At the rev-vdW-DF2 level, Ti(CH₃)Cl₃* on Ti-precovered Al-terminated γ-TiAl(110) (19.0 Ti per nm²) (periodic surface cell of 1.37 square nanometres) (remark: the surface itself rearranges; the layer rearranges into a lower form than its reference; an adsorbed state may be short-lived; it may split as it lands) shows a d_min(Ti_ads-Ti_surf) of 2.62 Å, a d_min(C–Ti), adsorbate C to surface Ti of 2.32 Å, a d_min(H–Ti), adsorbate H to surface Ti of 2.12 Å, a d_min(Cl–Ti), adsorbate Cl to surface Ti of 2.43 Å, a Ti–C bond length in the adsorbate of 2.43 Å and a max. C-H bond length (adsorbate) of 1.13 Å.